Q: What does HSE06-D3(BJ)//r2SCAN+rVV10 with a ωB97M-V cluster correction give for the etch step (*Si)3Si• + CF4(g) → (*Si)3SiF + CF3(g) (the dangling bond taking F from CF4) on Si(111) with a monolayer of H (one on each outermost Si atom) (1.15 nm² cell) (remark: not checked against measurements)?
A: The adsorption energy before reaction (negative if bound) is -0.11 eV, the reaction energy (from the separated reactants to the separated products) is -0.21 eV, the reaction energy (from the separated reactants to the adsorbed products, before desorption) is -0.35 eV and the desorption energy of the gaseous product is 0.15 eV.